Computed values

Crystal, Symmetry, Method, Result
PtIrLa2, No. 164, r2SCAN, average partial charge on lanthanum by Bader partitioning 1.44 e; average partial charge on iridium by Bader partitioning -1.49 e; average partial charge on platinum by Bader partitioning -1.40 e
Fe12O13, No. 1, r²SCAN+U, average partial charge on iron by Bader partitioning 1.50 e; average partial charge on oxygen by Bader partitioning -1.39 e
AuSiTe, C2/m, r²SCAN+rVV10, average partial charge on gold by Bader partitioning -0.71 e; average partial charge on silicon by Bader partitioning 0.91 e; average partial charge on tellurium by Bader partitioning -0.20 e
FeCs2Te2, No. 72, r²SCAN+rVV10, average partial charge on cesium by Bader partitioning 0.75 e; average partial charge on iron by Bader partitioning 0.69 e; average partial charge on tellurium by Bader partitioning -1.10 e
RbCaTaS4, P21/m, r²SCAN+rVV10, average partial charge on rubidium by Bader partitioning 0.84 e; average partial charge on calcium by Bader partitioning 1.55 e; average partial charge on tantalum by Bader partitioning 2.04 e; average partial charge on sulfur by Bader partitioning -1.11 e
BiAl2Sb, No. 122, r²SCAN+rVV10, average partial charge on aluminum by Bader partitioning 1.70 e; average partial charge on bismuth by Bader partitioning -1.60 e; average partial charge on antimony by Bader partitioning -1.80 e
AgTl2CsBr4, No. 63, r²SCAN+rVV10, average partial charge on cesium by Bader partitioning 0.85 e; average partial charge on thallium by Bader partitioning 0.67 e; average partial charge on silver by Bader partitioning 0.45 e; average partial charge on bromine by Bader partitioning -0.66 e
CrCsP2Se4S3, No. 5, r²SCAN+rVV10, average partial charge on cesium by Bader partitioning 0.84 e; average partial charge on chromium by Bader partitioning 1.32 e; average partial charge on phosphorus by Bader partitioning 0.98 e; average partial charge on selenium by Bader partitioning -0.46 e; average partial charge on sulfur by Bader partitioning -0.76 e
ZnV4AsN2, No. 187, r2SCAN, average partial charge on vanadium by Bader partitioning 1.26 e; average partial charge on zinc by Bader partitioning -0.59 e; average partial charge on arsenic by Bader partitioning -0.95 e; average partial charge on nitrogen by Bader partitioning -1.75 e
AlCuLa2Se5, No. 36, r2SCAN, average partial charge on lanthanum by Bader partitioning 1.83 e; average partial charge on copper by Bader partitioning 0.32 e; average partial charge on aluminum by Bader partitioning 2.21 e; average partial charge on selenium by Bader partitioning -1.24 e
sulphohalite (Na6S2O8ClF), -, r2SCAN, average partial charge on sodium by Bader partitioning 0.89 e; average partial charge on sulfur by Bader partitioning 4.08 e; average partial charge on chlorine by Bader partitioning -0.86 e; average partial charge on oxygen by Bader partitioning -1.47 e; average partial charge on fluorine by Bader partitioning -0.88 e
Al6PtNi5, No. 65, r2SCAN, average partial charge on nickel by Bader partitioning -1.69 e; average partial charge on platinum by Bader partitioning -3.03 e; average partial charge on aluminum by Bader partitioning 1.91 e
La2GaAl, Amm2, r2SCAN, average partial charge on lanthanum by Bader partitioning 1.21 e; average partial charge on gallium by Bader partitioning -1.83 e; average partial charge on aluminum by Bader partitioning -0.59 e
IrCoV, No. 194, r2SCAN, average partial charge on vanadium by Bader partitioning 1.24 e; average partial charge on cobalt by Bader partitioning -0.16 e; average partial charge on iridium by Bader partitioning -1.08 e
Sr2Au3Sn4Bi, P-4m2, r2SCAN, average partial charge on strontium by Bader partitioning 1.45 e; average partial charge on gold by Bader partitioning -1.10 e; average partial charge on tin by Bader partitioning 0.14 e; average partial charge on bismuth by Bader partitioning -0.16 e
Zn3Ni2Si, No. 227, r2SCAN, average partial charge on nickel by Bader partitioning -0.52 e; average partial charge on zinc by Bader partitioning 0.25 e; average partial charge on silicon by Bader partitioning 0.29 e